First-principles data

the aqueous cleavage of the Si-N bond of Si(NH2)2F-NH2 (a cluster model of silicon nitride) by water, 3 further explicit waters, in pure water, associative path
functional: ωB97M-V/C-PCM//B3LYP-D4
remark: this method missed its lab check; ωB97M-V's Si-N barriers are far below those from measured etch rates
Gibbs energy barrier at 25 °C (largest rise from the reactants or any minimum reached first): 71.3 kJ/mol
log10 of the Eyring rate per bond in s⁻¹ (25 °C, in pure water): 0.3

splitting of the germanium–hydrogen bond of Ge(SiH3)F2–H (a cluster mimicking SiGe) by solvent water, 3 further explicit waters, in pure water, an alternative to the lowest path found, direct path with no adduct
functional: DLPNO-CCSD(T)/CBS//B3LYP-D4 plus ωB97M-V/SMD solvation
remark: this method missed its lab check; ωB97M-V's barriers for Ge and SiGe are far above those from measured etch rates
Gibbs energy barrier at 25 °C (largest rise from the reactants or any minimum reached first): 142.5 kJ/mol